Computed values

Ni2PtFe3 (P3m1, trigonal) was studied in hybrid DFT (HSE06), where its density of states within about 0.2 eV of the Fermi level equals 0.403 states/eV per atom, its spin polarisation near the Fermi level equals -42.21 % and its largest spin moment on one atom equals 3.250 μB.
Within DFT (r2SCAN), ordered In0.625Ga0.375As0.625Sb0.375 (R3m, rhombohedral) ((0001)-plane biaxial strain: +1.2%) is found to have a lattice constant a of 4.382 Å, a lattice constant c of 84.77 Å, a density of 5.382 g/cm³, a mean distance to the nearest neighbour of 2.623 Å, a longest distance from As to its first shell of neighbours of 2.671 Å and a strain normal to the (0001) plane of -0.672 %.
SrPb2SnTe3S (Pm) (+2% uniaxial strain along [100]) was studied in DFT-PBEsol (remark: doubtful), where its mean electron effective mass equals 0.21 electron masses.
Within PET-OMat-S (machine-learned potential), ordered In0.2Ga0.2Al0.6Sb (R3m, rhombohedral) ((0001)-plane biaxial strain: +3%) is found to have a volume of 32.8 Å³ per atom.
Within DFT-PBEsol, NbMoN2 (P-3m1) is found to have a density of states within about 0.2 eV of the Fermi level of 0.393 states/eV per atom and a mean Fermi velocity of 6.105 10⁵ m/s.
Within DFT (r2SCAN), ordered Sb1.5P3As0.5Ga2 (R3m, rhombohedral) is found to have a formation energy of -0.07 eV per atom.
Within DFT (r2SCAN), Si5C3 (P-4m2) (at 1.5 GPa) is found to have a calculated band gap of 0.00 eV.
Cd5Mg2S5Se2 (R3m, rhombohedral) was studied in DFT-PBEsol, where its formation energy equals -0.77 eV per atom.
Bi2PS2 (C2/m, monoclinic) was studied in LAK, where its hole mass (harmonic mean over directions) equals 0.333 m_e.
Within PET-OMAD-S (machine-learned potential), half-Heusler PbPtHf (F-43m, cubic) is found to have a lowest optical phonon at the zone centre (negative if imaginary) of 130.9 cm⁻¹.
CuLaGe (P-6m2, hexagonal) was studied in rVV10, where its density of states within about 0.2 eV of the Fermi level equals 0.661 states/eV per atom and its mean Fermi velocity equals 2.522 10⁵ m/s.
Within TASK, C4Cl6 (R-3m, rhombohedral) (P = 4.5 GPa) is found to have a calculated smallest direct gap of 4.867 eV.
Within DFT (r2SCAN), ordered NbCo2Al0.5Ga0.5 (P4/mmm, tetragonal) (P4/mmm ordering, 67% unlike pairs) is found to have a volume of 13.2 Å³ per atom.
Within DFT-PBEsol, ordered MnIr2In0.5Al0.5 (P4/mmm, tetragonal) is found to have a density of states within about 0.2 eV of the Fermi level of 0.570 states/eV per atom, a spin polarisation near the Fermi level of 90.88 %, a largest spin moment on one atom of 3.657 μB, an orbital moment of the most magnetic element of 0.100 μB, a shear modulus (Hill average) of 85.61 GPa and a Young's modulus (Hill average) of 229.0 GPa.
ordered Li2Si0.5Ge0.5S3 (Cm, monoclinic) ((001)-plane biaxial strain: +1.5%) was studied in DFT-PBEsol, where its energy relative to the unstrained cell equals 1.692 meV/atom and its mean in-plane stress, positive in tension equals 1.024 GPa.
inverse Heusler CoFe2Si (F-43m, cubic) ((001)-plane biaxial strain: +1%) was studied in HSE12s (remark: doubtful: the run may have ended in a false, metastable or unconverged electronic or spin state), where its density of states within about 0.2 eV of the Fermi level equals 0.432 states/eV per atom, its spin polarisation near the Fermi level equals -53.76 % and its largest spin moment on one atom equals 3.176 μB.